Simulation summary

According to HSE06 ΔSCF, a Si atom (bonded to 2 O at 1.65 to 1.66 Å and 2 N at 1.70 to 1.71 Å; 1.6 Å from the defect's centre; 1.3 Å into the amorphous Si3N4 from the interface) at an O vacancy (charge +2; 0.2 Å into the amorphous SiO2 from the interface) in a stack of Si₃N₄ with an overlayer of SiO₂ (remark: atoms' shifts narrowly missed their lab check; one small model of the interface; the defect has rebonded away from its first site; the frozen core made Si's shifts 12% too large in test molecules; not converged with the cell's size) has a XPS binding-energy shift of Si 2p from the same atom's defect-free value of 1.82 eV.